Simulation summary

Compound	Space group	Case	Method	Remark	Work function [eV]
ZrReSe<sub>4</sub>	-	In<sub>Re</sub> in a sheet, site fraction 1/6	HSEsol	-	5.73
VW	No. 129	(100) surface, slab thickness = 9.2 Å	PBEsol	-	4.16
Ag2Cu3	P4/mmm	(100) surface, 9.8 Å film	r2SCAN+SOC	-	4.14
CaZnPb	-	(10-10) film, approximately 12 Å thick, with Hg on the outermost Zn sites	HSE06	-	4.27
MoPt	No. 51	(110) surface, slab thickness = 5.8 Å	r²SCAN	-	4.62
TiSi	Cmmm	(100) surface, 9.0 Å film	r²SCAN	-	3.91
La3RuSn	P21/m	(010) surface, 7.2 Å film	vdW-DF-C09	-	1.70
Nb<sub>5</sub>In	No. 123	(110) surface, slab thickness = 7.2 Å	HSE06	-	4.61
Al<sub>2</sub>B<sub>3</sub>As<sub>3</sub>Sb<sub>2</sub>	No. 44	(010) surface, slab thickness = 5.6 Å	HLE17	doubtful: the cells may differ in a second way, such as a distortion that only some of them made, so their differences needn't come from the stated change	5.52
NbTi2C3	P-3m1	(10-10) surface, 5.3 Å film	PBEsol	-	3.90
PbO2	Pnma	(100) surface, 8.1 Å film	WC	doubtful	7.03
Nb<sub>8</sub>W<sub>2</sub>Mo	No. 12	(100) surface, slab thickness = 11.5 Å	PBEsol	-	3.84
HfFe<sub>4</sub>Ge<sub>2</sub>	No. 136	(100) surface, slab thickness = 10.4 Å	r2SCAN+rVV10	-	4.45
SrMgPd	-	(100) film, approximately 8 Å thick, with Au on the outermost Pd sites	PBEsol	-	3.65
BaMg	-	(101) film, with a thickness of about 12 Å	v2-sregTM	-	2.55
Rh2Cu2Zn3	R-3m	(0001) surface, 18.1 Å film	LDA	-	4.91
La<sub>2</sub>Ni<sub>2</sub>Ga	No. 65	(100) surface, slab thickness = 5.9 Å	r²SCAN	-	3.28
GeBiSbTe4	-	Pb substituting for Bi in a sheet, 1 in 4	LAK	doubtful: the k-mesh, or the interpolation on it, may be too coarse	5.08
CrZrCN	No. 160	(11-20) surface, slab thickness = 7.9 Å	HSE12s	not the ground state; doubtful: this k-mesh is coarse for a metal	3.09
Sr2Pd2Ga	Fdd2	(100) surface, 7.6 Å film	SG4	-	2.83
MgNi2P2	I4/mmm	(100) surface, 9.6 Å film	r²SCAN	-	4.50
CoSn<sub>8</sub>	No. 189	(10-10) surface, slab thickness = 13.9 Å	r2SCAN+rVV10	-	4.40
RuIrCo4	Amm2	(010) surface, 5.2 Å film	PBEsol	-	4.69
Cu<sub>4</sub>As	No. 87	(110) surface, slab thickness = 12.3 Å	r2SCAN+D3(BJ)	-	4.11